Simulation summary

- In2Ni [Fm-3m], neutral interstitial H atom, 24 atoms/cell: r2SCAN meta-GGA D(E) averaged from about 0.4 eV below to about 0.4 eV above EF 0.423 states/eV per atom